Simulation summary

Within WC, Nb substituting for Cu in delafossite YCuO2 [R-3m] (25% Nb) is found to have a net magnetic moment of the simulation cell (spin only) of 2 μ_B.
CsP2H3O6 [P-1, #2] was studied in WC, where its calculated largest spacing between adjacent energy levels near the Fermi level equals 5.751 eV and its calculated highest occupied to lowest unoccupied eigenvalue gap equals 5.751 eV.
Within mTASK, Ba2Sr2HfSnS8 [Pm, #6] (remark: doubtful) is found to have a hole eff. mass (directional harmonic avg.) of 0.947 m_0.
Within r2SCAN+rVV10, Hf3S3Se2Te [Cm, #8] is found to have a mean bond length at the Hf site for 6-fold coordination of 2.658 Å.
Within r2SCAN meta-GGA, a (11-20)-oriented film of BaAlSnH (about 11 Å thick, orientation given in the ordered crystal's axes, with chlorine in place of the outermost hydrogen) is found to have a CBM depth below vacuum of 3.59 eV.
Within r2SCAN+SOC, the (100) surface of Pd5Sn [C2/m] (4.1 Å film) is found to have a work function Φ of 4.57 eV.
Within r2SCAN meta-GGA, Ti substituting for Sn in Cu3Sn [P63/mmc] (1 in 6) is found to have a unit-cell edge length a of 5.458 Å, a unit-cell edge length c of 4.284 Å, an average of the 12 shortest interatomic distances from the doping site of 2.666 Å and a relative variation of the volume per atom of -1.577 %.
Within HSE06 hybrid DFT, the (110) surface of Ta2WMn [Fm-3m] (8.8 Å film) is found to have a magnetic moment of 0.35 Bohr magnetons per atom.
Within r2SCAN+D3(BJ), Au substituting for Pt (site 3 of 4) in Nb2Pt9Al [P4/mmm] (1 in 18) is found to have a density of states within about 0.4 eV of the Fermi energy of 0.733 states/eV per atom.
A 2D form of AlAsSiS [P3m1, #156] (3L) was studied in r2SCAN+D3(BJ), where its cleavage energy equals 0.31 J m⁻².
a Co2AgCu(11-20) slab [R-3m, #166] (film thickness 6.5 Å) was studied in PET-OMat-S (machine-learned potential), where its surface energy γ equals 1.35 J m⁻².
A substitutional bismuth impurity at the cadmium site (Bi_Cd) in Cu2CdGeS3Se [Cm, #8] (1 in every 4 substituted) was studied in DFT-LDA, where its calculated largest spacing between adjacent energy levels near the Fermi level equals 0.265 eV and its calculated highest occupied to lowest unoccupied eigenvalue gap equals 0.000 eV.
an Y2ZrN3(10-10) slab [P-3m1, #164] (film thickness 8.7 Å) was studied in HSE06 hybrid DFT, where its density of states within about 0.2 eV of the Fermi energy equals 0.292 states/eV per atom.
a KSnH(100) slab [Ama2, #40] (film thickness 14.0 Å) was studied in r2SCAN meta-GGA, where its ionization potential equals 2.98 eV.
Within PET-OMat-S (machine-learned potential), a Sc5AsTe5(100) slab [C2/m, #12] (film thickness 18.1 Å) is found to have a surface energy γ of 0.83 J m⁻².
A substitutional gallium impurity at the nickel site (Ga_Ni) (site 6 of 6) in FeCoNi3 [P3m1, #156] (16.7% Ga doping) was studied in MS-B86bl, where its density of states within about 0.4 eV of the Fermi energy equals 0.915 states/eV per atom, its spin polarization around the Fermi energy equals -54.19 %, its net magnetic moment of the simulation cell (spin only) equals 11.61 μ_B and its maximum site-projected spin moment equals 2.688 μ_B.
Within r2SCAN meta-GGA, La5AgZn4 [P4/mmm] is found to have a unit-cell edge length a of 3.777 Å, a unit-cell edge length c of 18.72 Å, a theoretical density of 6.614 g/cm^3, an average nearest-neighbor distance of 3.249 Å and a shortest interatomic distance of 3.228 Å.
The (101) surface of RhAuIn4 [P4/mmm] (11.1 Å film) was studied in BEEF-vdW (remark: doubtful: it includes the strain energy of another functional's geometry), where its surface energy γ equals 0.67 J m⁻².
ordered Cd0.5Hg0.5BeTe2 [I-42m, #121] was studied in vdW-DF2, where its transverse acoustic velocity vT in polycrystalline form equals 1.800 km/s and its elastic-constant Debye temperature TD equals 189.6 K.
Within PET-OMat-S (machine-learned potential), a substitutional bismuth impurity at the niobium site (Bi_Nb) in cubic double perovskite strontium aluminum niobate (1 in every 4 substituted) is found to have a substitution energy E_sub of 7.28 eV.
a WFePt2(110) slab [P4/mmm, #123] (film thickness 5.8 Å) was studied in DFT (PBEsol), where its work function Φ equals 4.98 eV.
A substitutional vanadium impurity at the zirconium site in ZrPdSi [Pnma, #62] (1 in every 8 substituted) was studied in DFT (PBEsol) (remark: doubtful: the moment doesn't fit the electron count, so bands are partly filled on this k-mesh), where its net magnetic moment of the simulation cell (spin only) equals 0.727 μ_B and its maximum site-projected spin moment equals 0.757 μ_B.
Within PBEsol+D3, a substitutional bismuth impurity at the tellurium site (Bi_Te) (next to 3 Ga) in a sheet of In2Ga4Te3S3 (1 in every 9 substituted) (remark: doubtful) is found to have a work function Φ of 5.41 eV.
Within SevenNet-l3i5 (machine-learned potential), Zr2O [P-3m1, #164] (remark: doubtful: it relaxed to a cell whose proportions differ from the given one's by over 8%) is found to have a V/N of 15.8 A^3/atom.
A substitutional tungsten impurity at the hafnium site (W_Hf) in Sc3HfPd4 [R-3m, #166] (1 in every 4 substituted) was studied in PET-MAD-S 1.6 (machine-learned potential), where its substitution energy E_sub equals 2.85 eV.
Mn2Fe2Pt4Ni5 [Cm] was studied in SOGGA, where its magnetic moment equals 1.33 Bohr magnetons per atom.
Mg6S5Se [R3, #146] was studied in MACE-MPA-0 (machine-learned potential), where its elastic stiffness coefficient c44 equals 18.55 GPa, its highest Γ-point phonon frequency of the simulation cell equals 323.2 1/cm, its Voigt-Reuss-Hill Poisson ratio ν_VRH equals 0.347, its speed of sound (longitudinal, polycrystalline) equals 5.812 km/s, its transverse acoustic velocity vT in polycrystalline form equals 2.812 km/s and its elastic-constant Debye temperature TD equals 326.7 K.
A neutral Na vacancy (5-fold site) in Na2In2SiS6 [Cc] (44-atom cell) was studied in r2SCAN meta-GGA, where its net magnetic moment of the simulation cell (spin only) equals 1 μ_B and its maximum site-projected spin moment equals 0.309 μ_B.
a CsK2At3(10-10) slab [P-3m1, #164] (film thickness 18.1 Å) was studied in HISS (remark: doubtful: it includes the strain energy of another functional's geometry), where its surface energy γ equals 0.23 J m⁻².
Within r2SCAN meta-GGA, a neutral hafnium monovacancy (V_Hf) (4-fold site) in Hf5IrGa2 [Fmmm, #69] (cell size N_atoms = 32) is found to have an avg. 1NN radial relaxation around the defect (+ outward, − inward) of -0.106 Å and a largest host-atom relaxation distance of 0.129 Å.
A neutral O vacancy (site 2 of 4) in La3TiAl2O9 [Cmmm] (30-atom cell) was studied in r2SCAN meta-GGA, where its avg. 1NN radial relaxation around the defect (+ outward, − inward) equals -0.067 Å and its largest host-atom relaxation distance equals 0.202 Å.
A substitutional sodium impurity at the strontium site (Na_Sr) in Sr2SnO4 (distrontium stannate) [Cmce, #64] (1 in every 8 substituted) was studied in DFT (PBEsol), where its substitution energy E_sub equals 4.63 eV.